Simulation summary

single Cs atom on freestanding 1H-WSe2 monolayer with one Se vacancy in the top Se layer by HSE06+rVV10 on r2SCAN+rVV10 geometries (remark: the same calculation in r2SCAN+rVV10 missed its lab check) => E_ads at the most favorable site, referenced to the isolated atom, positive for binding 2.73 eV, penetration transition-state energy vs. free atom 7.45 eV, relative energy of the deepest site (zero: adatom on pristine sheet) -1.31 eV, energy at the through-sheet saddle point with respect to an adatom on the defect-free sheet 8.86 eV
individual Zr atom on a free-standing graphene membrane with one C vacancy, its 3 undercoordinated neighbours replaced by N by HSE06+rVV10 on r2SCAN+rVV10 geometries (remark: the same calculation in r2SCAN+rVV10 missed its lab check) => E_ads at the most favorable site, referenced to the isolated atom, positive for binding 6.37 eV, penetration transition-state energy vs. free atom -4.16 eV, relative energy of the deepest site (zero: adatom on pristine sheet) -4.37 eV, energy at the through-sheet saddle point with respect to an adatom on the defect-free sheet -2.15 eV
aluminum (Al) [Fm-3m], Ti-F complex (substitutional Ti and off-center substitutional F on two Al sites), separated by 4.34 Å, their lattice sites by 4.88 Å, 1 host atom adjacent to both, 3 Al around F, 108-site supercell by PBEsol on rescaled r2SCAN geometries (remark: the same calculation in r2SCAN missed its lab check on indium's pairs in Cu and Ag; takes r2SCAN's k-mesh correction, which is too large for this functional; may include binding to the vacancy beside F; the interaction reaches far, so further shells and periodic images may matter; may not be converged with the k-mesh) => pair binding energy (positive when binding is favorable) 0.076 eV
free-standing defect-free H-phase WSe2 monolayer with one Mo adatom, at 6% biaxial tensile strain by r2SCAN+rVV10 (remark: this method missed its lab check) => E_ads at the most favorable site, referenced to the isolated atom, positive for binding 4.27 eV, adsorption energy at the most stable site relative to bulk Mo, negative if more stable than the bulk 1.73 eV
Cu [Fm-3m], Si-H pair (Si on Cu's site and interstitial H), 108-site supercell by RPBE on rescaled r2SCAN geometries (remark: not checked against measurements) => E_bind for the most energetically favourable geometry found (positive if bound) 0.001 eV
lone Ni atom on free-standing graphene with a six-atom hole made by deleting a single ring by r2SCAN+rVV10 (remark: this method missed its lab check) => E_ads at the most favorable site, referenced to the isolated atom, positive for binding 6.06 eV, adsorption energy at the most stable site relative to bulk Ni, negative if more stable than the bulk -1.21 eV, relative energy of the deepest site (zero: adatom on pristine sheet) -4.87 eV
GaS monolayer, free-standing, with one top-side S point vacancy and one Rh atom by RPBE on r2SCAN+rVV10 geometries (remark: the same calculation in r2SCAN+rVV10 missed its lab check) => E_ads at the most favorable site, referenced to the isolated atom, positive for binding 5.41 eV, penetration transition-state energy vs. free atom -1.69 eV, relative energy of the deepest site (zero: adatom on pristine sheet) -3.64 eV, energy at the through-sheet saddle point with respect to an adatom on the defect-free sheet 0.08 eV
one Mg adatom on free-standing graphene with a H-saturated four-atom hole (one C and its three neighbours removed), one H per each of 6 edge atoms by RPBE on r2SCAN+rVV10 geometries (remark: the same calculation in r2SCAN+rVV10 missed its lab check) => E_ads at the most favorable site, referenced to the isolated atom, positive for binding -0.12 eV, penetration transition-state energy vs. free atom 0.97 eV, relative energy of the deepest site (zero: adatom on pristine sheet) 0.07 eV, energy at the through-sheet saddle point with respect to an adatom on the defect-free sheet 0.92 eV
single Sr atom on freestanding 1H-WS2 monolayer with one S vacancy in the top S layer by HSE06+rVV10 on r2SCAN+rVV10 geometries (remark: the same calculation in r2SCAN+rVV10 missed its lab check) => E_ads at the most favorable site, referenced to the isolated atom, positive for binding 3.73 eV, penetration transition-state energy vs. free atom 6.42 eV, relative energy of the deepest site (zero: adatom on pristine sheet) -2.69 eV, energy at the through-sheet saddle point with respect to an adatom on the defect-free sheet 7.47 eV
single Ti atom on a freestanding h-BN sheet, one layer thick, with one N atom removed by HSE06+rVV10 on r2SCAN+rVV10 geometries (remark: the same calculation in r2SCAN+rVV10 missed its lab check; a lower state that displaces an atom of the sheet isn't counted) => E_ads at the most favorable site, referenced to the isolated atom, positive for binding 2.80 eV, relative energy of the deepest site (zero: adatom on pristine sheet) -2.10 eV
Cr on free-standing pristine graphene under +4% biaxial strain (tensile) by HSE06+rVV10 on r2SCAN+rVV10 geometries (remark: the same calculation in r2SCAN+rVV10 missed its lab check) => E_ads at the most favorable site, referenced to the isolated atom, positive for binding 0.43 eV, penetration transition-state energy vs. free atom 6.05 eV
lone Cr adatom on a suspended 1H-MoS2 sheet, one layer thick, with a 21.8° tilt boundary of pentagons and heptagons with Mo-Mo bonds by r2SCAN+rVV10 (remark: this method missed its lab check) => E_ads at the most favorable site, referenced to the isolated atom, positive for binding 3.37 eV, penetration transition-state energy vs. free atom -2.44 eV, adsorption energy at the most stable site relative to bulk Cr, negative if more stable than the bulk 0.38 eV, transition-state energy for passing through the sheet, relative to bulk Cr 1.31 eV, relative energy of the deepest site (zero: adatom on pristine sheet) -2.00 eV, energy at the through-sheet saddle point with respect to an adatom on the defect-free sheet -1.07 eV